Task: estimate the DFT (PBEsol) result for monoclinic As4 Nb1 Ta1 in Cm, No. 8.
Answer: ΔHf -0.56 eV/atom

As measured, TiSi2 (Fddd) has a work function of 3.95 eV.
Q: What does DFT (PBEsol) give for C54-titanium disilicide(001) (10.6 Å film)?
A: The vacuum work function is 3.76 eV.

Task: estimate the MACE-MPA-0+D3(BJ) (machine-learned potential) result for rhombohedral ZnZrO₃ (zinc zirconate) in R3c, No. 161.
Answer: Hill-averaged shear modulus GH 63.46 GPa, aggregate Young's modulus Y (VRH) 168.4 GPa, elastic tensor component C11 269.5 GPa, elastic tensor component C12 139.4 GPa, elastic tensor component C13 111.0 GPa and elastic tensor component C33 216.6 GPa

Task: estimate the hybrid DFT (HSE06) result for the (010) surface of TaVO5 in P21/m (3.7 Å film).
Answer: E_vac − E_VBM 7.93 eV

Task: estimate the DFT (PBEsol) result for trigonal Ge1 Si3(112̄0) in P3m1, No. 156 (3.9 Å film, hydrogen-capped).
Answer: E_vac − E_VBM 5.57 eV

Measurements on K2Se (Fm-3m) find a formation enthalpy of -373 kJ/mol, or -1.29 eV/atom (CaF2 structure (C1), 298 K).
Q: What does DFT (PBE) give for antifluorite K2Se in Fm-3m (remark: doubtful: it includes the strain energy of another functional's geometry)?
A: The ΔHf is -1.08 eV/atom.

Task: estimate the DFT (PBE) result for Co4MnW3P4 in Pm.
Answer: density of electronic states g(E) within roughly 0.4 eV on either side of the Fermi level 0.710 states/eV per atom, spin polarization near the Fermi level -1.82 %, largest local magnetic moment (spin contribution) 2.961 Bohr magnetons and formation energy referenced to the Pnma phases of CoWP and CoMnP 20.27 meV per atom

Measurements on bulk SiO2 (phase not stated) find a band gap of 8.8 eV (approximate value).
Q: What does DFT (LDA) give for the (001) face of low cristobalite (silica) (10.3 Å film)?
A: The calculated energy band gap is 3.68 eV.

Q: What does DFT (r2SCAN) give for N-site O (O_{N}) (site 3 of 5) in trigonal Al3 Ga3 N5 P1 in P3m1, No. 156 (1 in 15)?
A: The density of electronic states g(E) within roughly 0.4 eV on either side of the Fermi level is 0.083 states/eV per atom.

Q: What does RPBE give for a neutral Ge-on-Si antisite (Ge_{Si}) (site 6 of 6) in monoclinic Ge4 Si3 in Cm, No. 8 (42-atom cell, Ge-rich) (remark: doubtful: it includes the strain energy of another functional's geometry)?
A: The ΔEf is 0.16 eV.

Q: What does PET-OMAD-S (machine-learned potential) give for the (11-20) surface of Si2CGe in P3m1 (5.2 Å film)?
A: The γ_surf is 0.78 J/m^2.

Task: estimate the PBE+D3(BJ) result for a neutral Bi-on-Sb antisite (Bi_{Sb}) (site 2 of 3) in monoclinic Bi1 Sb3 Te6 in Cm, No. 8 (30-atom cell).
Answer: average outward breathing displacement of the defect's nearest neighbours 0.047 Å and maximum change in position of a host atom 0.077 Å

In experiments on ZnSiO3 (ilmenite, R-3), the density is 5.253 g/cm³ (X-ray density, powder X-ray diffraction).
Q: What does DFT (PBEsol) give for monoclinic ZnSiO₃ (zinc metasilicate) in C2/m, No. 12?
A: The a is 12.19 Å, the unit-cell edge length b is 2.818 Å, the cell length c is 5.723 Å, the theoretical density is 4.958 g/cm3, the mean nearest-neighbor separation is 1.764 Å and the lattice angle β of the conventional cell is 105.4 degrees.

Q: What does DFT (PBEsol) give for hexagonal Co1 Mn1(112̄0) in P6̄m2, No. 187 (6.1 Å film) (remark: doubtful)?
A: The γ_surf is 3.88 J/m^2.

Task: estimate the DFT (PBEsol) result for monoclinic As3 Ga3 In2 P2 in Cm, No. 8.
Answer: directional harmonic mean hole mass ⟨1/mh*⟩⁻¹ 0.075 m_e and formation energy referenced to the Imm2 phases of Ga₅P₂As₃ and In₅P₂As₃ 13.57 meV per atom

Task: estimate the rigid-ion Morse (force field) result for Mg2Zn2Sn3GeO12 in R3.
Answer: ΘD (elastic) 500.9 K